Q: What does PBEsol give for wurtzite-phase Al0.75Sc0.25N in which 4.17% of the anions are replaced by carbon and 4.17% by oxygen (single-domain, fully relaxed Al36Sc12C2N44O2 supercell, one special quasi-random structure) (remark: not checked against measurements)?
A: The C11 is 311 GPa, the C12 is 153 GPa, the C13 is 125 GPa, the C33 is 210 GPa and the C44 is 102 GPa.

Q: What does transition-state theory on CCSD(T)//PBE0-D3(BJ) give for the gas-phase reaction ZrCl3(NEtMe) → ZrCl3(NHMe) + C2H4 (remark: not checked against measurements)?
A: The log10 k_uni (s⁻¹) in the high-pressure limit at 200 °C is -20.8, the log10 k_uni (s⁻¹) in the high-pressure limit at 300 °C is -14.8 and the log10 k_uni (s⁻¹) in the high-pressure limit at 400 °C is -10.5.

Task: estimate the ωB97M-V/SMD//B3LYP-D4 with no outer waters result for [Ru(C3H4N2)(OH)(H2O)4]²⁺(aq) (octahedral, doublet, ligand bound by 1 ring N, protonated at ring N; ligand, in any protonation state: imidazole).
Answer: q_IAO(Ru) 1.31 e, intrinsic atomic orbital charge on the imidazole ligand 0.32 e, mean IAO charge of the aqua ligands 0.20 e, net IAO charge on coordinated hydroxide -0.45 e, IAO charge on the most positive H 0.449 e and Ru atomic spin density 0.85

Q: What does scalar-relativistic r²SCAN give for the Al + Ar system (two neutral atoms in free space) (putative electronic ground state)?
A: The highest occupied molecular orbital (HOMO) energy at r = 2.6 Å is -3.08 eV, the highest occupied molecular orbital (HOMO) energy at r = 2.8 Å is -3.14 eV, the highest occupied molecular orbital (HOMO) energy at r = 3 Å is -3.20 eV and the highest occupied molecular orbital (HOMO) energy at r = 3.25 Å is -3.25 eV.

Q: What does r²SCAN give for interstitial hydrogen in amorphous gallium zinc oxide (Ga:Zn = 1:5) (Zn–H–Zn bridge in charge state -1, bonds of 1.69 and 2.02 Å, min. H···O separation 2.61 Å) (remark: a learned potential made the glass; this method's wavenumbers just missed their lab check)?
A: The highest H vibrational frequency in the harmonic approximation is 1313 cm⁻¹ and the net charge on H by Bader partitioning is -0.48 e.

Task: estimate the PBE0-D3(BJ)//ωB97X-D3(BJ) result for the gas-phase ion-pair formation e⁻ + SiCl2(thf) → SiCl2⁻ + THF⁺ + e⁻ (thf: tetrahydrofuran) (remark: not checked against measurements).
Answer: 0 K thermochemical limit for the reaction 8.57 eV

Task: estimate the LDA result for Y-substituted wurtzite Al0.83Sc0.17N (16.7% cation-site substitution) (fully relaxed, single Al32Sc8Y8N48 SQS).
Answer: ε⊥(0) relative to c at fixed strain 10.38 and ε33^S (static) 13.63

Q: What does RPBE//rev-vdW-DF2 give for Nb(CH3O)3 adsorbed on Si-terminated NbSi2(10-12) (remark: the same calculation in rev-vdW-DF2 missed its lab check)?
A: The formation energy w.r.t. Nb(s) + CH4(g) + H2O(g) + H2(g) is 1.52 eV.

Task: estimate the rev-vdW-DF2//r²SCAN+rVV10 result for an inhibitor layer of pivalic acid (bound by tBuCOOH → C5H9O* + O* + ½ H2) on bare Mo(110) (1.54 nm² cell) (remark: r2SCAN+rVV10 missed its lab check on layers' densities and losses; the first product reacted further).
Answer: reaction energy per added molecule from 0 to 0.7 per nm² -3.93 eV, reaction energy per added molecule from 0.7 to 1.3 per nm² -4.05 eV, reaction energy per added molecule from 1.3 to 2 per nm² -3.76 eV, reaction energy per added molecule from 2 to 2.6 per nm² -3.27 eV and reaction energy per added molecule from 2.6 to 3.3 per nm² -1.47 eV

Task: estimate the HSE06 on r²SCAN geometries result for an O atom (bonded to 3 In and 1 Ga at 1.84 to 2.41 Å) in a-In-Ga-O (cation ratio In:Ga = 1:1) (quenched structure 4, no defects) (remark: such values missed their lab check; a learned potential made the glass).
Answer: ¹⁷O QCC (C_Q) -2.32 MHz

Q: What does HSE06 give for substitutional N at the O site in amorphous InGaZnO4 (O site with d(O–Zn) = 1.97 Å and d(O–In) = 2.06, 2.20, 2.21 Å in the defect-free cell) (remark: a learned potential made the glass; not checked against measurements, and a related check on crystals missed; one site in one model)?
A: The energy change on filling the oxygen vacancy from ½N2 (charge 0 before and -1 after, Fermi level at the conduction band edge, negative if favourable) is 0.66 eV and the energy change on filling the oxygen vacancy from ½N2 (charge +2 before and -1 after, Fermi level at the conduction band edge, negative if favourable) is 0.20 eV.

Q: What does DLPNO-CCSD(T)/CBS//B3LYP-D4 plus ωB97M-V/SMD solvation give for the aqueous cleavage of the Si-Cl bond of Si(OSiH3)(OH)2-Cl (a cluster model of SiO2 with leftover Cl) by water (helped by HF) (3 further explicit waters, etchant at 1 mol/L, associative path) (remark: this method missed its lab check)?
A: The Gibbs free energy of association of the separated reactants into the reactant complex at 25 °C is 23.1 kJ/mol, the ΔG_TS1 referenced to the separate reactants (Si–O bond making and H transfer, T = 25 °C) is 54.8 kJ/mol, the ΔG(separated reactants → intermediate adduct) at 25 °C is 38.5 kJ/mol, the free-energy change from the separated reactants to the second transition state (Si–Cl bond scission accompanied by hydrogen transfer) at 25 °C is 41.7 kJ/mol and the relative Gibbs energy of the post-reaction complex (25 °C, separated reactants as zero) is -2.8 kJ/mol.

Task: estimate the r²SCAN+rVV10//rev-vdW-DF2 result for atomic Ru adsorbed on Ru(0001) precovered with 1.9 C6H6 per nm² (1.59 nm² cell) (remark: the same calculation in rev-vdW-DF2 missed its lab check on clean surfaces; the clean surface's cell may differ in width).
Answer: change in adsorbate binding energy from the clean surface (positive = weakened, negative = strengthened) 0.24 eV

Task: estimate the r²SCAN+rVV10 result for butanal adsorbed on TiN(111), with a full layer of O in the places of the next N (molecular adsorption, coverage 1.08 nm⁻²) (remark: not checked against measurements; an idealized termination; a bond of the surface opens).
Answer: ΔE_ads (negative means binding) -0.80 eV

Q: What does optB88-vdW//rev-vdW-DF2 give for Al(CH3)3* + WOCl4* → Al(CH3)3Cl* + WOCl3* on W(110) (remark: this method puts whole depositions too far uphill; a bond is so stretched that an adsorbate may be little more than its pieces)?
A: The ΔE_rxn (species adsorbed separately) is -1.29 eV.

Task: estimate the PBEsol result for the band of the antisymmetric Si-Cl stretch of Cl bonded to Si (one mode per cell) at the reacting site after the step SiCl2(g) → SiCl2* (at the two atoms of one dimer (bare Ge and bare Ge)) on otherwise hydrogen-saturated 2×1 silicon (001) surface (2.4 nm² surface cell) (remark: not checked against measurements; the product may have lower forms).
Answer: out-of-plane IR intensity per cell 0.0 km/mol

Task: estimate the r²SCAN+rVV10 result for Zn and Si co-doped wurtzite GaN (4.17% and 4.17% of cation sites, respectively) (single-domain, fully relaxed Ga44Zn2Si2N48 supercell, one special quasi-random structure) (remark: not checked against measurements).
Answer: e33 piezoelectric coefficient 0.79 C/m2, e31 piezoelectric coefficient -0.44 C/m2, e15 piezoelectric coefficient -0.31 C/m2 and clamped-film piezoelectric coefficient e31,f -0.64 C/m2

Task: estimate the scalar-relativistic r²SCAN result for an isolated pair of neutral Ca and Zn atoms (lowest electronic state found, spin-unrestricted).
Answer: expectation value of the total spin-squared operator S² at r = 1.1 Å 2.01, expectation value of the total spin-squared operator S² at r = 1.2 Å 2.01, expectation value of the total spin-squared operator S² at r = 1.3 Å 2.01, expectation value of the total spin-squared operator S² at r = 1.4 Å 2.01, expectation value of the total spin-squared operator S² at r = 1.5 Å 2.01 and expectation value of the total spin-squared operator S² at r = 1.6 Å 2.01

Q: What does rev-vdW-DF2//r²SCAN+rVV10 give for the removal of one surface atom as H2O(g) on rearranged configuration of a-SiO2 with surface OH after HCl adsorption at 4.1 molecules/nm² (1.45 nm² supercell) (remark: not checked against measurements; a rebuilt layer, which a real surface needn't reach; an upper bound; one patch of a glass that a learned potential made)?
A: The ΔE_rem (minimum over sites found, any ligands supplied by the surface) is 0.83 eV.

Task: estimate the r²SCAN+rVV10 result for the reaction Si-O + HBr → Si-Br + H-O of one molecule with one Si-O bond in amorphous organosilica (SiCOH) with a quarter of its siloxane linkages replaced by Si-CH2-Si (represented by Si32C16O48H32) (site selected as typical, Si–O distance 1.6 Å, first shell of 4 O for the attacked Si and 2 Si for the leaving O, Si–O–Si = 158°) (remark: this method missed its lab check on reaction energies; the glass is a bond-switching model; the attacked bond doesn't fully break).
Answer: G(products) − G(reactants) at 25 °C with each gas at 1 bar 1.76 eV, G(products) − G(reactants) at 400 °C with each gas at 1 bar 2.34 eV and G(products) − G(reactants) at 900 °C with each gas at 1 bar 3.07 eV

Task: estimate the transition-state theory on rev-vdW-DF2//r²SCAN+rVV10 result for the reaction MoOF4 → MoOF3* + F* on OH-terminated a-MoO3 (4.1 OH/nm²) as a model for molybdenum native oxide (supercell area 1.46 nm², p_gas = 10 Pa) (remark: this method missed its lab check on sticking probabilities; from a constrained structure, not a true saddle; one patch of a glass that a learned potential made; with estimated vibrations).
Answer: log10 of the rate constant from the adsorbed state in s⁻¹ at 250 °C 2.2

Q: What does RPBE//rev-vdW-DF2 give for an adlayer of atomic F on Al/Rh-terminated RhAl(110) (1.01 nm² cell) (remark: not checked against measurements; the surface itself rearranges; at best metastable in rev-vdW-DF2; may be far too high, as forms that rebuild the surface were set aside)?
A: The mean energy of formation per adsorbate from F2(g) at 13.8 per nm² is -3.17 eV and the mean energy of formation per adsorbate from F2(g) at 15.8 per nm² is -3.07 eV.

Q: What does r²SCAN ΔSCF on r²SCAN+rVV10 geometries give for an F atom (bonded to W, and to Ni of the surface) of intact adsorbed WF6 on bare NiSi(010), in the setting Pnma, whose b is the shortest axis (coverage 0.89 per nm²) (remark: its lab check passed, but had no case like this; the thin slab distorts; the surface is metastable, as it has a lower form; partly dissociated, with a bond stretched by over 18%; at best metastable, as a reacted form is lower)?
A: The F 1s XPS peak position on a Fermi-referenced binding-energy scale calibrated with one measured line is 684.69 eV.

Q: What does optB86b-vdW on r²SCAN geometries give for vacancy-mediated aluminum diffusion in dimolybdenum carbide (Mo2C) in Pbcn (Mo-site substitution plus Mo vacancy, a < c < b cell convention, element-rich limits at the elemental phases or spontaneous vacancy onset, ignoring other compounds) (remark: the same calculation in r2SCAN missed its lab check; diffusion in real samples may be far faster)?
A: The Mo-rich activation energy for diffusion via equilibrium vacancies is 5.27 eV and the C-rich activation energy for diffusion via equilibrium vacancies is 4.99 eV.